Computed values

When an N atom (bonded to 2 C and In; accepting an H bond from O; one of 3 alike) of intact adsorbed In(NMe2)3 on hydroxylated α-Al2O3(0001), with 15.3 bridging OH per nm² (coverage 0.73 per nm²) is calculated with HSE06 ΔSCF on r²SCAN+rVV10 geometries (remark: its lab check passed, but had no case like this), the N 1s core ionization energy (relative to the vacuum level of the surface with no adsorbate, calibrated using one experimental peak) is 402.34 eV.
We ran harmonic transition-state theory on RPBE//rev-vdW-DF2 on the reaction SiH3N(CH3)2* → SiH2N(CH3)2* + H* on Ru/Si-terminated CsCl-type RuSi(110) precovered with 14.4 Si per nm² (0.97 nm² cell) (remark: the surface itself rearranges; may be too fast, as any rise to the separated fragments isn't counted; the reactant is unbound in this method, so this means little) and found that its log10 k_fwd (s⁻¹) at 200 °C is 6.1, its log10 k_fwd (s⁻¹) at 300 °C is 7.3 and its log10 k_fwd (s⁻¹) at 400 °C is 8.1.